{"compound": "amorphous In-Zn oxide (In:Zn = 2:1)", "system": "Zn atom (neighbours O at 1.85, 1.92, 2.01 and 2.48 Å; nearest metal Zn at 2.98 Å; 1.92 Å from the defect) at an O vacancy (charge +2; the missing O was bonded to 3 In and 1 Zn; nearest metals Zn at 1.9 Å, In at 2.3 Å, In at 2.6 Å, In at 2.7 Å and In at 3.2 Å)", "method": "r2SCAN ΔSCF", "remark": "not checked against measurements; a learned potential made the glass; without the cell's charged background, about 0.2 eV higher per unit of positive charge", "XPS chemical shift ΔEb of the Zn 2p level relative to its mean in the defect-free film [eV]": 0.54}
{"compound": "a-In–Ga–Zn–O with cation ratio In:Ga:Zn = 1:1:4", "system": "Zn atom (with a share of the trapped electrons; neighbours O at 2.04, 2.07 and 2.11 Å; nearest metal Zn at 2.67 Å; 1.57 Å from the defect) at an O vacancy holding one H (charge -1; as H on metal; the missing O was bonded to 1 Ga and 2 Zn; nearest metals Zn at 1.6 Å, Zn at 1.7 Å, Zn at 2.1 Å, Zn at 2.2 Å and Zn at 3.3 Å)", "method": "HSE06 ΔSCF on r2SCAN geometries", "remark": "not checked against measurements; a learned potential made the glass; it may ionize in a larger cell; metals trap two of the electrons, and in HSE06 such forms are almost never as stable as charge +1; includes a lasting rearrangement of the glass; without the cell's charged background, about 0.2 eV higher per unit of positive charge", "XPS chemical shift ΔEb of the Zn 2p level relative to its mean in the defect-free film [eV]": -0.08}
{"compound": "a-In–Ga–Zn–O with cation ratio In:Ga:Zn = 1:3:2", "system": "Zn atom (neighbours O at 1.94, 1.95 and 2.14 Å; H at 1.67 Å; nearest metal Ga at 3.02 Å; 1.67 Å from the defect) at an O vacancy holding one H (charge +1; as H on metal; the missing O was bonded to 1 In, 1 Ga and 2 Zn; nearest metals Ga at 1.8 Å, Zn at 1.9 Å, In at 2.4 Å, Zn at 2.6 Å and Ga at 3.6 Å)", "method": "r2SCAN ΔSCF", "remark": "not checked against measurements; a learned potential made the glass; without the cell's charged background, about 0.2 eV higher per unit of positive charge", "XPS chemical shift ΔEb of the Zn 2p level relative to its mean in the defect-free film [eV]": 0.31}
{"compound": "B4 ZnO", "system": "substitutional In on the Zn site (In(Zn)), charge +1, atom: Zn with 4 O at 1.95 to 2.02 Å, 3.3 Å from the defect", "method": "r2SCAN ΔSCF", "remark": "such values missed their lab check, which had only other elements", "ΔEB(Zn 2p) relative to the perfect crystal [eV]": 0.50, "initial-state contribution to the Zn 2p core-level shift relative to the perfect crystal [eV]": 0.51, "final-state relaxation contribution to the Zn 2p BE shift from the perfect-lattice value [eV]": -0.01}